Compound	Symmetry	Case	Theory	Remark	Result
WVS3Se	P3m1	neutral selenium self-interstitial (Se_i), 36 atoms per supercell, pure elements as reference	vdW-DF-cx	doubtful: it includes the strain energy of another functional's geometry	energy of formation 1.58 eV
H$_{2}$Cu$_{3}$O$_{2}$F$_{4}$	P2$_{1}$/c	-	r2SCAN+rVV10	not the ground state	maximum site-projected spin moment 0.760 μ_B